In5P2As3 (Imm2), +0.75% biaxial strain in the (010) plane | PET-OMat-S (machine-learned potential) | energy relative to the unstrained cell 1.077 meV/atom | mean in-plane stress, positive in tension 0.794 GPa
CsSnClI2 (Pmmm), +0.5% biaxial strain in the (001) plane | SevenNet-0 (machine-learned potential) | volume 44.5 Å³ per atom
Ni8CoFe3 (Pmmm), (100) biaxial strain, ε = -1.5% | PBEsol | volume 10.4 Å³ per atom
TlGeN2 (P63/mmc), at 6 GPa | LAK | density of states within about 0.2 eV of the Fermi level 0.330 states/eV per atom
GaIn3Te2Se2, 2D slab, uniaxially strained in-plane by +1%, normal to a shortest lattice vector | PBE+D3 | hole mass (harmonic mean over directions) 0.235 m_e
Bi2YO4Cl (P4/mmm), (110) biaxial strain, ε = +2.25% | LDA | energy relative to the unstrained cell 9.224 meV/atom | mean in-plane stress, positive in tension 3.925 GPa
BC2N (P222_1), +2% uniaxial deformation along [001], cell otherwise fixed | LDA | calculated band gap 2.23 eV; vs expt.: unstrained BC2N (phase not stated): band gap 2.0 eV
CrMo2Zr (P2/m) | PBE | transverse speed of sound in a polycrystal 2.693 km/s | elastic Debye temperature 356.7 K
LaY (P-6m2), at 8 GPa | LDA | lattice constant a 3.352 Å | lattice constant c 5.471 Å | density 7.108 g/cm³ | mean distance to the nearest neighbour 3.351 Å | shortest distance from Y to its first shell of neighbours 3.351 Å | longest distance from Y to its first shell of neighbours 3.352 Å
Ga3InSe3S (P3m1), under an applied pressure of 6 GPa | GLLB-SC | calculated smallest direct gap 1.438 eV
In3AlGa2Se6, sheet, +4.8% biaxial strain in its plane | HSE06@PBE (remark: doubtful) | ionization energy 6.27 eV
Ga2B2N3As (Pmm2) | PET-OMat-S (machine-learned potential) (remark: without LO-TO splitting) | highest zone-center phonon 980 cm⁻¹
Be3CdO4 (Pm) | PBEsol | formation energy -2.18 eV per atom
ordered Sn0.0625Ge0.3125Si0.625 (P1), uniaxial [010] strain of -3.6% | PBEsol | energy relative to the unstrained cell 12.97 meV/atom | uniaxial stress, positive in tension -5.328 GPa
Bi2Te2Se, 2D slab, +1.5% in-plane biaxial strain | LDA | electron effective mass 0.08 electron masses
Pb4Sb2S5Te2 (R-3m), uniaxial [1-100] strain of -1.6% | r2SCAN+rVV10 | hole mass (harmonic mean over directions) 0.135 m_e | energy relative to the unstrained cell 1.489 meV/atom | uniaxial stress, positive in tension -1.051 GPa